Computed values

Crystal  Space group  Theory  Result
La3AlSn2  Pnma, orthorhombic  DFT (r2SCAN)  tin 5s occupation number per atom 1.3; band center ε_5s − E_F of occupied Sn states -7.29 eV; tin 5p occupation number per atom 2.9; band center ε_5p − E_F of occupied Sn states -1.90 eV
CaPt5B2  Immm, orthorhombic  DFT (r2SCAN)  platinum 5d occupation number per atom 8.9; band center ε_5d − E_F of occupied Pt states -3.73 eV; boron 2p occupation number per atom 2.5; band center ε_2p − E_F of occupied B states -5.01 eV